KLuTe2 (R-3m, No. 166), at the lattice parameters of KGdTe2
functional: r2SCAN
theoretical band gap: 1.92 eV

Zr3Ni3Al2Ga (Amm2)
functional: PBEsol
formation energy: -0.68 eV/atom

C17H10FN3O2 (P-1, No. 2), at p = 1.5 GPa
functional: DD-r2SCANH
theoretical smallest direct gap: 4.002 eV

LiAgGa2Se4 (I-4, No. 82)
functional: HISS
remark: without LO-TO splitting
highest zone-center phonon: 328 cm-1

Co4AgRu5 (P4/mmm, No. 123)
functional: rev-vdW-DF2
remark: doubtful
magnetic moment: 0.30 μB/atom

LuMoFe (Imma, No. 74)
functional: SevenNet-0 (machine-learned potential)
remark: without LO-TO splitting
highest zone-center phonon: 241 cm-1

Fe2PdPtTe8 (C2/m, No. 12)
functional: PBEsol+DMFT
largest lasting moment of a d shell in the paramagnet: 0.749 μB
largest instantaneous moment of a d shell: 1.757 μB
mass enhancement of the quasiparticles: 1.564

Re2S2SeTe, sheet
functional: WC+SOC
remark: doubtful
work function: 4.64 eV